First-principles data

[r2SCAN] Ti2FeNiPt2Al2 in P-4m2, tetragonal: magnitude of the spin contribution to the iron magnetic moment in the presence of SOC = 2.14 μ_B
[r2SCAN] PdPt3S4 in P42/m: basal-plane hole effective mass = 0.65 m0, mh* along c = 10 m0
[r2SCAN] Hf2RhPd5 in Pbam, orthorhombic: interband imaginary permittivity ε″ at 3 eV = 28, interband imaginary permittivity ε″ at 5 eV = 9.0
[r2SCAN] BaZnSn in P6_3/mmc, hexagonal: formation energy per atom = -0.6 eV/atom